CsCr$_2$F$_6$ (space group Imma) by DFT-HSE06 => formation energy -2.99 eV/atom